{"formula": "monoclinic Ag₃TcBr₇", "sg": "#8", "xc": "r2SCAN+rVV10 shifted to the HSE06 gap", "calculated onset above band gap [eV]": 0.04, "onset of direct absorption at 10 per μm [eV]": 2.25, "direct absorption at 589 nm [per μm]": 8.2, "efficiency of an ideal solar cell 0.5 μm thick by direct absorption [%]": 22.6}
{"formula": "orthorhombic Cs₂RbMgH₅", "sg": "#71", "xc": "hybrid DFT (HSE06)", "calculated least direct gap [eV]": 3.35, "calculated band gap with spin-orbit coupling [eV]": 3.09}
{"formula": "tetragonal Ca₄YZn₅", "sg": "#123", "xc": "DFT (r2SCAN)", "states at the Fermi level [per eV per atom]": 0.63}
{"formula": "orthorhombic CsGeON", "sg": "#29", "xc": "DFT (r2SCAN)", "hole mass (along a) [m_e]": 2.4, "hole mass (along c) [m_e]": 3.8}
{"formula": "triclinic In₂USnBr₈", "sg": "#2", "xc": "r2SCAN+U shifted to the HSE06 gap", "calculated onset above band gap [eV]": 0.10, "onset of direct absorption at 10 per μm [eV]": 3.82, "direct absorption at 589 nm [per μm]": 1.1, "efficiency of an ideal solar cell 0.5 μm thick by direct absorption [%]": 17.7}
{"formula": "rhombohedral Pd₃PtIn₄", "sg": "#146", "xc": "DFT (r2SCAN)", "electrons per atom (filled shells, In 5p)": 2.0, "band centre from the Fermi level (filled shells, In 5p) [eV]": -3.71}
{"formula": "monoclinic Ac₂O₂(SO₄)", "sg": "#15", "xc": "hybrid DFT (HSE06)", "calculated band gap [eV]": 6.27}
{"formula": "monoclinic Ba₂PuPoO₆", "sg": "#12", "xc": "DFT (r2SCAN)", "effective density of valence states at 300 K [per cm³]": 4.4e+19, "distance to the next valence band of its spin [eV]": 0.33, "distance to the valence top of the other spin [eV]": 0.71}
{"formula": "triclinic Ca₄AlTi₃Si₄O₁₉F", "sg": "#2", "xc": "DFT (r2SCAN)", "electron density of states mass [m_e]": 3.4, "effective density of conduction states at 300 K [per cm³]": 1.6e+20, "distance to the next conduction band [eV]": 0.02, "hole mass [m_e]": 8.3, "hole density of states mass [m_e]": 7.7, "effective density of valence states at 300 K [per cm³]": 5.4e+20}
{"formula": "monoclinic BaRh(PO₄)₂", "sg": "#12", "xc": "DFT (r2SCAN)", "electrons per atom (filled shells, Ba 5p)": 6.0, "band centre from the Fermi level (filled shells, Ba 5p) [eV]": -11.11, "electrons per atom (filled shells, Rh 4d)": 7.0, "band centre from the Fermi level (filled shells, Rh 4d) [eV]": -3.16, "electrons per atom (filled shells, P 3p)": 1.0, "band centre from the Fermi level (filled shells, P 3p) [eV]": -5.90}
{"formula": "monoclinic Pd₈TeSe₂", "sg": "#12", "xc": "DFT (r2SCAN)", "volume [Å³/atom]": 16.8}
{"formula": "tetragonal BaSrMo₂O₆", "sg": "#139", "xc": "r2SCAN+U", "largest spin moment within a sphere [μB]": 1.03}
{"formula": "tetragonal Cr₂Ru₅SiB₂", "sg": "#127", "xc": "DFT (r2SCAN)", "largest spin moment within a sphere [μB]": 2.68, "best other order less best altermagnet [meV per magnetic atom]": -248}
{"formula": "cubic MnCoRhAl", "sg": "#216", "xc": "DFT (r2SCAN)", "permittivity at 633 nm (ε1)": 8.3, "permittivity at 633 nm (ε2)": 28}
{"formula": "triclinic Tl₂BiAuCl₆", "sg": "#1", "xc": "r2SCAN+rVV10", "electrons per atom (filled shells, Tl 6s)": 2.0, "band centre from the valence band top (filled shells, Tl 6s) [eV]": -3.63, "electrons per atom (filled shells, Tl 6p)": 0.8, "electrons per atom (filled shells, Bi 6s)": 2.0, "band centre from the valence band top (filled shells, Bi 6s) [eV]": -9.33, "electrons per atom (filled shells, Bi 6p)": 1.8}
{"formula": "monoclinic Rb₂CaThO₄", "sg": "#10", "xc": "r2SCAN shifted to the HSE06 gap", "onset of direct absorption at 1 per μm [eV]": 5.06, "calculated onset above band gap [eV]": 0.48, "onset of direct absorption at 10 per μm [eV]": 5.96, "direct absorption at 589 nm [per μm]": 0.00, "efficiency of an ideal solar cell 0.5 μm thick by direct absorption [%]": 0.0}
{"formula": "cubic ZnF₂", "sg": "#205", "xc": "r2SCAN + SOC", "valence spin splitting [meV]": 0.00, "valence spin splitting coefficient α [eV Å]": 0.00, "conduction spin splitting [meV]": 0.00, "conduction spin splitting coefficient α [eV Å]": 0.00}
{"formula": "hexagonal LaRu₃B₂", "sg": "#191", "xc": "DFT (r2SCAN)", "quadrupole coupling size (Ru) [MHz]": 85.5, "highest NQR line (Ru) [MHz]": 23.5, "field gradient Vzz (B) [×10²¹ V/m²]": -0.12, "field gradient's asymmetry (B)": 0.00, "quadrupole coupling size (B) [MHz]": 0.114, "highest NQR line (B) [MHz]": 0.057}
{"formula": "orthorhombic LaAg₂Zn₅", "sg": "#71", "xc": "DFT (r2SCAN)", "interband ε2 (3 eV)": 7.5, "interband ε2 (5 eV)": 5.5}
{"formula": "tetragonal SrRhPtGe₂", "sg": "#129", "xc": "DFT (r2SCAN)", "interband ε2 (0.5 eV)": 33, "interband ε2 (0.75 eV)": 48, "interband ε2 (1 eV)": 40, "interband ε2 (1.25 eV)": 28, "interband ε2 (1.5 eV)": 29, "interband ε2 (2 eV)": 18}
{"formula": "orthorhombic NiPt₃Ge", "sg": "#62", "xc": "DFT (r2SCAN)", "quadrupole coupling size (Ge) [MHz]": 35.8, "highest NQR line (Ge) [MHz]": 5.97}
{"formula": "orthorhombic TaNiRhIr", "sg": "#47", "xc": "DFT (r2SCAN)", "net moment [μB/atom]": 0.17}
{"formula": "cubic MnCoRhGe", "sg": "#216", "xc": "DFT (r2SCAN)", "electrons per atom (filled shells, Mn 3d)": 5.7, "band centre from the Fermi level (filled shells, Mn 3d) [eV]": -2.60, "electrons per atom (filled shells, Co 3d)": 7.9, "band centre from the Fermi level (filled shells, Co 3d) [eV]": -2.03, "electrons per atom (filled shells, Rh 4d)": 8.4, "band centre from the Fermi level (filled shells, Rh 4d) [eV]": -3.23}
{"formula": "Ca15NiIr4O24", "sg": "C2", "xc": "hybrid DFT (HSE06)", "sizes of the largest moments within atomic spheres (Ni) [μB]": 1.69, "sizes of the largest moments within atomic spheres (Ir) [μB]": 0.50}